DFT results

Q: What does r2SCAN + spin-orbit coupling give for Fe5Ga3 in Cmmm?
A: The anisotropy constant K is 0.057 MJ/m³, the MAE is 0.0073 meV per magnetic atom, the μ₀H_a is 0.097 T, the magnetic hardness parameter κ is 0.18 and the upper limit of the energy product is 108 kJ/m³.

Q: What does r2SCAN + spin-orbit coupling give for FeCr3P4 in Pm?
A: The anisotropy constant K is 0.31 MJ/m³, the MAE is 0.067 meV per magnetic atom, the μ₀H_a is 2.9 T, the magnetic hardness parameter κ is 2.34 and the upper limit of the energy product is 14 kJ/m³.

Q: What does r2SCAN + spin-orbit coupling give for ZnCo2ZrY in Imm2?
A: The anisotropy constant K is 0.20 MJ/m³ and the MAE is 0.052 meV per magnetic atom.

Task: estimate the r2SCAN + spin-orbit coupling result for In5PtCo4 in P4/mmm.
Answer: anisotropy constant K -0.25 MJ/m³ and MAE -0.062 meV per magnetic atom

Q: What does r2SCAN + spin-orbit coupling give for FeCd2Na3O6 in C2/m?
A: The anisotropy constant K is 0.057 MJ/m³ and the MAE is 0.051 meV per magnetic atom.

Task: estimate the r2SCAN + spin-orbit coupling result for AlMn6V5 in Immm.
Answer: anisotropy constant K 0.017 MJ/m³, MAE 0.0016 meV per magnetic atom and μ₀H_a 0.14 T

Task: estimate the r2SCAN + spin-orbit coupling result for CrNi9Cu2 in P4/mmm.
Answer: anisotropy constant K 0.18 MJ/m³, MAE 0.030 meV per magnetic atom, μ₀H_a 0.76 T, magnetic hardness parameter κ 0.79 and upper limit of the energy product 74 kJ/m³

Q: What does r2SCAN + spin-orbit coupling give for MgNiPt2 in I4/mmm?
A: The anisotropy constant K is -5.93 MJ/m³ and the MAE is -2.1 meV per magnetic atom.

Q: What does r2SCAN + spin-orbit coupling give for VBr2Cl in Cmcm?
A: The anisotropy constant K is 0.40 MJ/m³ and the MAE is 0.27 meV per magnetic atom.

Task: estimate the r2SCAN + spin-orbit coupling result for Co5TiSc2Si2 in P4/mbm.
Answer: anisotropy constant K -0.23 MJ/m³ and MAE -0.038 meV per magnetic atom

Task: estimate the r2SCAN + spin-orbit coupling result for GaFe8NbTa2 in P3m1.
Answer: anisotropy constant K -1.54 MJ/m³ and MAE -0.19 meV per magnetic atom

Q: What does r2SCAN + spin-orbit coupling give for CuVTe2 in P21/m?
A: The anisotropy constant K is 1.02 MJ/m³, the MAE is 0.58 meV per magnetic atom, the μ₀H_a is 10 T, the magnetic hardness parameter κ is 4.44 and the upper limit of the energy product is 13 kJ/m³.

Q: What does r2SCAN + spin-orbit coupling give for Ni2MnAl in I4/mmm?
A: The anisotropy constant K is -0.27 MJ/m³ and the MAE is -0.027 meV per magnetic atom.

Task: estimate the r2SCAN + spin-orbit coupling result for VCuAu2 in P4/mmm.
Answer: anisotropy constant K -0.78 MJ/m³ and MAE -0.30 meV per magnetic atom

Task: estimate the r2SCAN + spin-orbit coupling result for Co4AuAl5 in P4/mmm.
Answer: anisotropy constant K 0.023 MJ/m³ and MAE 0.0044 meV per magnetic atom

Q: What does r2SCAN + spin-orbit coupling give for Co4Fe3Ti in Pmmm?
A: The anisotropy constant K is 0.19 MJ/m³ and the MAE is 0.016 meV per magnetic atom.

Q: What does r2SCAN + spin-orbit coupling give for GdKS2 in R-3m?
A: The anisotropy constant K is 0.027 MJ/m³ and the MAE is 0.018 meV per magnetic atom.

Q: What does r2SCAN + spin-orbit coupling give for Mn3NiPd4 in Fmmm?
A: The anisotropy constant K is 0.38 MJ/m³ and the MAE is 0.068 meV per magnetic atom.

Task: estimate the r2SCAN + spin-orbit coupling result for FeVTi2 in P4/mmm.
Answer: anisotropy constant K 0.15 MJ/m³ and MAE 0.054 meV per magnetic atom

Q: What does r2SCAN + spin-orbit coupling give for Ga2CoNb in P4/mmm?
A: The anisotropy constant K is -0.12 MJ/m³ and the MAE is -0.043 meV per magnetic atom.

Task: estimate the r2SCAN + spin-orbit coupling result for Pt3MnTi2 in P4/mmm.
Answer: anisotropy constant K -0.79 MJ/m³ and MAE -0.45 meV per magnetic atom

Q: What does r2SCAN + spin-orbit coupling give for Co9V2Nb in P4/mmm?
A: The anisotropy constant K is -0.45 MJ/m³ and the MAE is -0.035 meV per magnetic atom.

Q: What does r2SCAN + spin-orbit coupling give for Mn2VSi6 in C222?
A: The anisotropy constant K is 0.082 MJ/m³ and the MAE is 0.027 meV per magnetic atom.

Q: What does r2SCAN + spin-orbit coupling give for Ta2GdK2RbO8 in P-3m1?
A: The anisotropy constant K is -0.091 MJ/m³ and the MAE is -0.14 meV per magnetic atom.